Computed values

r²SCAN+rVV10 gives Ge(100)-(2×1), with one H on each dimer atom, after adsorbing 12.5 O per nm² (1.28 nm² cell) (remark: a rebuilt layer, which a real surface needn't reach) a mean q_Bader(O) for added O bonded to 1 Ge and 1 H of -1.25 e, a mean Ge–O bond length for added O bonded to 1 Ge and 1 H of 1.767 angstrom and a mean H–O bond length for added O bonded to 1 Ge and 1 H of 0.981 angstrom.
r²SCAN+rVV10 predicts that initially clean Au(100) after adsorption of 0.7 S atoms per nm² (A = 1.34 nm² per surface cell) has a mean QTAIM (Bader) atomic charge of added S bonded to 4 Au of -0.37 e and a mean S-Au bond length for added S bonded to 4 Au of 2.506 angstrom.
r²SCAN+rVV10 predicts that initially clean Nb(110) after adsorption of 9.8 H atoms per nm² (A = 0.92 nm² per surface cell) has a mean QTAIM (Bader) atomic charge of added H bonded to 3 Nb of -0.60 e and a mean H-Nb bond length for added H bonded to 3 Nb of 2.029 angstrom.
r²SCAN+rVV10 gives AlN(0001) with 75% of the surface Al atoms terminated by NH2 and 25% by NH3, after adsorption of 2.0 HF/nm² (A = 1.00 nm² per surface cell) (remark: the polar slab has an unscreened field) a mean QTAIM (Bader) atomic charge of added H bonded to 1 N of 0.40 e and a mean H-N bond length for added H bonded to 1 N of 1.018 angstrom.
r²SCAN+rVV10 predicts that Si(110):H, one H on each top Si atom, after substituting I for 0.8 H per nm² (A = 1.25 nm² per surface cell) has a mean QTAIM (Bader) atomic charge of added I bonded to 1 Si of -0.54 e and a mean I-Si bond length for added I bonded to 1 Si of 2.489 angstrom.